With r²SCAN, we obtain for an O atom (bonded to 3 In and 1 Zn at 1.88 to 2.49 Å) in a-InGaZnO4 cooled at a rate of 270 × 10¹² K/s (melt-quench model no. 4, without defects) (remark: such values missed their lab check; a learned potential made the glass) a ¹⁷O C_Q of -2.23 MHz and an EFG asymmetry parameter η of 0.49.
Calculations on an O atom (bonded to 3 Ga; 3.14 Å from the defect) at interstitial H (charge -1; as a hydroxyl; nearest metals Ga at 2.5 Å, Ga at 2.5 Å, Ga at 2.6 Å, Ga at 2.7 Å and Ga at 2.7 Å) in amorphous Ga2O3 with HSE06 on r²SCAN geometries (remark: such values missed their lab check; a learned potential made the glass; metals trap two of the electrons, and in HSE06 such forms are almost never as stable as charge +1; includes a lasting rearrangement of the glass) yield a ¹⁷O C_Q of 4.34 MHz.
With LAK on r²SCAN geometries, we obtain for an O atom (bonded to 1 In, 1 Ga and 1 Zn; 3.70 Å from the defect) at an O vacancy holding one H (charge -1; as H on metal; the missing O was bonded to 4 In; nearest metals In at 1.9 Å, In at 2.0 Å, In at 2.3 Å, In at 2.3 Å and Ga at 3.5 Å) in amorphous In-Ga-Zn oxide (In:Ga:Zn = 3:1:2) (remark: such values missed their lab check; a learned potential made the glass; metals trap two of the electrons, and in HSE06 such forms are almost never as stable as charge +1) a ¹⁷O C_Q of 3.60 MHz.
Calculations on an O atom (bonded to 3 In; 2.73 Å from the defect) at interstitial H (charge -1; as H on metal; nearest metals Zn at 1.7 Å, In at 2.1 Å, Ga at 2.2 Å, In at 3.2 Å and In at 3.7 Å) in amorphous In-Ga-Zn-O (In:Ga:Zn = 4:1:1) with LAK on r²SCAN geometries (remark: such values missed their lab check; a learned potential made the glass; usually not the lowest form at this charge; includes a lasting rearrangement of the glass) yield a ¹⁷O C_Q of 5.54 MHz.
Calculations on an O atom (bonded to 3 In at 2.04 to 2.09 Å) in amorphous In-Ga-Zn-O (In:Ga:Zn = 10:1:1) (melt-quench model no. 4, without defects) with LAK on r²SCAN geometries (remark: such values missed their lab check; a learned potential made the glass; the sign means little, as η is near 1) yield a ¹⁷O C_Q of -1.90 MHz.
With LAK on r²SCAN geometries, we obtain for an O atom (neighbours Ga at 1.92 Å (which has 4 O), Zn at 1.99 Å (4 O), Ga at 2.06 Å (3 O), In at 2.39 Å (6 O); 3.6 Å from the defect) at an O vacancy (charge 0; the missing O was bonded to 3 Ga; nearest metals Ga at 1.6 Å, Ga at 1.8 Å, Ga at 2.4 Å, Zn at 2.7 Å and Ga at 3.5 Å) in amorphous In-Ga-Zn oxide (In:Ga:Zn = 1:2:1) (remark: such values missed their lab check; a learned potential made the glass) a ¹⁷O C_Q of -2.54 MHz and an EFG asymmetry parameter η of 0.10.
Calculations on an O atom (bonded to 2 In and 1 Ga; to 2 In, 1 Ga and 1 Zn without the defect; 2.70 Å from the defect) at an O vacancy holding two H (charge 0; as two H on metals; the missing O was bonded to 2 Ga and 1 Zn; nearest metals Ga at 1.9 Å, Zn at 1.9 Å, Ga at 2.2 Å, Ga at 2.8 Å and In at 3.6 Å) in amorphous In-Ga-Zn-O (In:Ga:Zn = 2:1:1) with HSE06 on r²SCAN geometries (remark: such values missed their lab check; a learned potential made the glass; includes a lasting rearrangement of the glass) yield a ¹⁷O C_Q of 5.17 MHz.
With LAK on r²SCAN geometries, we obtain for an O atom (bonded to 1 In, 1 Ga and 2 Zn; 3.42 Å from the defect) at interstitial H (charge -1; as a hydroxyl; nearest metals Zn at 2.5 Å, In at 2.6 Å, In at 2.6 Å, Zn at 2.9 Å and Ga at 3.0 Å) in amorphous In-Ga-Zn-O (In:Ga:Zn = 2:2:1) (remark: such values missed their lab check; a learned potential made the glass; metals trap two of the electrons, and in HSE06 such forms are almost never as stable as charge +1; includes a lasting rearrangement of the glass) a ¹⁷O C_Q of 1.81 MHz.